compound & space group & system & theory & remark & isotropic part of the nitrogen-14 hyperfine tensor [MHz] & ¹⁴N anisotropic hyperfine constant b (A∥ = a + 2b) [MHz] \\
\hline
wurtzite AlN & P63mc & Mg on Al's site next to Mg on Al's site, charge -1, spin 1/2, about Cs symmetry, nucleus: N with 4 Al at 1.88 to 1.90 Å, 2.94 Å from the atom with the most spin, mean of 2 alike & r2SCAN on HSE06 geometries & in a test radical the isotropic part was over 25% off the all-electron value & 1.77 & 1.73 \\